Crystal; Symmetry; Method; Bulk modulus [GPa]
Co3N; P6322; DFT (r2SCAN); 203
MnSeO3; #14; r2SCAN+U; 59
CdHgMg2S4; #7; r2SCAN+rVV10; 61
BiBa4S2; #63; r2SCAN+rVV10; 33
MgZr2O5; Cmcm; DFT (PBEsol); 150
Ni3Fe2; #139; DFT (r2SCAN); 201
Mo3Nd2O12; #60; DFT (r2SCAN); 31
Mn2Ba2As2O; #12; DFT (r2SCAN); 54